DFT results

When a 90° ferroelectric domain wall lying in the (011) plane of Pca2_1 ZrO2 in the head-to-tail configuration (a twin that exchanges b and c, by the operation (a,c,b)) is calculated with GGA-PBEsol (remark: not checked against measurements), the domain wall formation energy per unit area is 253.4 mJ/m², the Eb for whole-wall migration by one step, oxygen staying within its cation tetrahedron is 8.5 mJ/m² and the ΔP across the wall (O staying in its cation tetrahedron) is 77.1 μC/cm².

When wurtzite LiI, 180° domain wall, (31-40) wall plane (kinked IDB*, kink spacing 3½ cells, migrating by kink motion) is calculated with LDA on r2SCAN+rVV10 geometries (remark: not checked against measurements), the domain wall formation energy per unit area is 32.8 mJ/m² and the Peierls barrier of the domain wall per unit area is 17.1 mJ/m².

We ran r2SCAN meta-GGA on wurtzite InN, 180° domain wall, (11-20) wall plane (armchair inversion domain wall, biaxial strain of -2% normal to the polar axis) (remark: not checked against measurements; one structure has almost no gap) and found that its domain wall formation energy per unit area is 271.2 mJ/m² and its Peierls barrier of the domain wall per unit area is 254.6 mJ/m².

When wurtzite BN, 180° domain wall, (10-10) wall plane (zigzag IDB*, -2% biaxial strain in the c-plane) is calculated with HSE06 on r2SCAN+rVV10 geometries (remark: not checked against measurements), the domain wall formation energy per unit area is 905.6 mJ/m².

We ran LDA on r2SCAN+rVV10 geometries on wurtzite Al0.500Sc0.500N, 180° domain wall, (10-10) wall plane (zigzag IDB* wall, 1 random configuration, cell size 216 sites) (remark: not checked against measurements) and found that its domain wall formation energy per unit area is 127 mJ/m² and its mean energy barrier for one-step propagation of a planar domain wall is 126 mJ/m².

We ran LDA on r2SCAN+rVV10 geometries on wurtzite ZnS, 180° domain wall, (10-10) wall plane (zigzag IDB*, +2% biaxial strain in the c-plane) (remark: not checked against measurements) and found that its domain wall formation energy per unit area is 150.9 mJ/m² and its Peierls barrier of the domain wall per unit area is 239.2 mJ/m².

When the 180° domain wall on (21-30) in wurtzite ZnO (an IDB* with a kink every 2½ cells, whose step moves those kinks, at -3% biaxial strain across the polar axis) is calculated with r2SCAN meta-GGA (remark: not checked against measurements), the domain wall formation energy per unit area is 229.3 mJ/m², the Peierls barrier of the domain wall per unit area is 129.5 mJ/m² and the polarization change across the domain wall is 196.0 μC/cm².

When a 180° wall with an (110) wall plane in the polar o-phase (Pca2_1) of HfO2 (with the tetragonal pattern reversed and the polar layers in register) is calculated with r2SCAN+rVV10 (remark: not checked against measurements), the domain wall formation energy per unit area is 171.3 mJ/m², the wall polarization change ΔP, with oxygen crossing the cation layer is 136.1 μC/cm² and the expansion perpendicular to the domain wall is -7 pm.

When the 180° domain wall on (010) in polar orthorhombic (Pca21) Hf0.929Ce0.071O2 (with the tetragonal pattern reversed and the polar layers in register, which is locally Pbca, one random arrangement of 168 sites) is calculated with HSE06 on r2SCAN+rVV10 geometries (remark: not checked against measurements), the domain wall formation energy per unit area is -17 mJ/m² and the mean barrier for the wall to move one step, held flat (with oxygen crossing the cation plane) is 298 mJ/m².

When wurtzite SiC, 180° domain wall, (31-40) wall plane (IDB*-type boundary kinked every 3½ cells, advancing by displacement of its kinks, biaxially strained by +2% in the plane normal to the polar axis) is calculated with r2SCAN+rVV10 (remark: not checked against measurements), the domain wall formation energy per unit area is 479.2 mJ/m², the Peierls barrier of the domain wall per unit area is 257.5 mJ/m², the critical field for barrierless motion of the entire domain wall at 0 K is 35 MV/cm and the polarization change across the domain wall is 367.2 μC/cm².

We ran HSE06 on r2SCAN+rVV10 geometries on the 180° domain wall on (10-10) in wurtzite Al0.333Sc0.333Ga0.333N (the zigzag inversion boundary IDB*, one random arrangement of 216 sites) (remark: not checked against measurements) and found that its domain wall formation energy per unit area is 192 mJ/m² and its mean energy barrier for one-step propagation of a planar domain wall is 356 mJ/m².

We ran HSE06 on r2SCAN+rVV10 geometries on wurtzite ZnSe, 180° domain wall, (21-30) wall plane (kinked IDB*, kink spacing 2½ cells, migrating by kink motion) (remark: not checked against measurements) and found that its domain wall formation energy per unit area is 141 mJ/m² and its Peierls barrier of the domain wall per unit area is 78.2 mJ/m².

When a 180° wall with an (010) wall plane in the polar o-phase (Pca2_1) of Hf0.5Zr0.5O2 (with the tetragonal pattern reversed and the polar layers in register, which is locally Pbca, cations ordered in planes that alternate along b) is calculated with HSE06 on r2SCAN+rVV10 geometries (remark: not checked against measurements), the domain wall formation energy per unit area is -10.1 mJ/m² and the Eb for whole-wall migration by one step, oxygen staying within its cation tetrahedron is 561.2 mJ/m².

When wurtzite Al0.667Sc0.167Ga0.167N, 180° domain wall, (10-10) wall plane (zigzag IDB* wall, 1 random configuration, cell size 216 sites) is calculated with r2SCAN on r2SCAN+rVV10 geometries (remark: not checked against measurements), the domain wall formation energy per unit area is 206 mJ/m² and the mean energy barrier for one-step propagation of a planar domain wall is 454 mJ/m².

When wurtzite AlN, 180° domain wall, (21-30) wall plane (IDB*-type boundary kinked every 2½ cells, advancing by displacement of its kinks, biaxially strained by -3% in the plane normal to the polar axis) is calculated with LDA on r2SCAN+rVV10 geometries (remark: not checked against measurements), the domain wall formation energy per unit area is 351.1 mJ/m² and the Peierls barrier of the domain wall per unit area is 269.4 mJ/m².

When the 180° domain wall on (110) in tetragonal BaTiO3 (at -0.5% biaxial strain across the polar axis) is calculated with LDA on r2SCAN+rVV10 geometries (remark: not checked against measurements; the cell's two walls may interact), the domain wall formation energy per unit area is 11.1 mJ/m².